Computed values

A Zn atom (bonded to 4 O; 3.42 Å from the defect) at an O vacancy (charge +2; the missing O was bonded to 2 In and 2 Zn; nearest metals Zn at 2.1 Å, In at 2.1 Å, In at 2.5 Å, Zn at 2.7 Å and Zn at 3.3 Å) in a-In–Ga–Zn–O with cation ratio In:Ga:Zn = 1:1:2 was studied in r2SCAN (remark: not checked against measurements; a learned potential made the glass; without the cell's charged background, about 0.2 eV higher per unit of positive charge; with the core hole its sign may differ), where its initial-state zinc 1s core-electron binding energy minus its mean value in the film without defects equals 0.27 eV and its ΔE$_{B}$(Zn 1s, initial state) with respect to the same site in the defect-free cell equals -0.02 eV. the gas-phase dissociation Co(CO)(NO)(SMe2) → Co(CO)(SMe2) + NO was studied in B2GP-PLYP-D3(BJ)//ωB97X-D3(BJ) (remark: not checked against measurements; spin-contaminated; an electronic state is unsure), where its 0 K bond dissociation energy equals 2.26 eV.